Computed values

compound & system & theory & remark & EA (bulk band edge, mean of both faces) [eV] \\
\hline
freestanding Hf₀.₅Zr₀.₅O₂ membrane with (110) faces and 8 cation layers, derived from the tetragonal P42/nmc polymorph & Miller indices referred to a 3.6 × 3.6 × 5.2 Å cell, alternating Hf and Zr planes, clean surface & one-shot HSE06 on r2SCAN+rVV10 orbitals and geometries & not checked against measurements; it may have no barrier to the lower form; only metastable; the k-mesh can miss a band edge & 2.67 \\
freestanding HfO₂ membrane with (001) faces and 2 cation layers, derived from the tetragonal P42/nmc polymorph & planes indexed in a 3.6 Å × 3.6 Å × 5.2 Å cell, no surface passivation, after symmetry-constrained in-plane cell relaxation, using pre-relaxation areas & r2SCAN+rVV10 & not checked against measurements; keeps its phase only while its symmetry is held; the k-mesh can miss a band edge & 2.93 \\
free-standing (011) slab of antipolar orthorhombic (Pbca) ZrO₂ with 8 cation layers & Miller indices referred to a 10.1 × 5.3 × 5.1 Å cell, 6 H₂O adsorbed per 74 Å² surface cell on each side & r2SCAN+rVV10 & not checked against measurements; sensitive to the arrangement of H; the k-mesh can miss a band edge & 1.70 \\